DFT results

Task: estimate the HISS result for a vacancy on the Si sublattice near the nitrided SiO$_2$/4H-SiC interface on the polar faces (1.3 Å into the 4H-SiC from interface 2, the C face, (000-1), of 4H-SiC against nitrided SiO2, at a site bonded to 2 C + 2 N) (remark: one site in one model; a metastable level in HSE06; the defect moves or rebonds away from this site; includes a wider rearrangement of the stack; not converged with the cell's size; the same calculation in HSE06 missed its lab check).
Answer: ε(+2/+1) − E$_{VBM}$, 4H-SiC 1.86 eV and ε(+1/0) − E$_{VBM}$, 4H-SiC 1.82 eV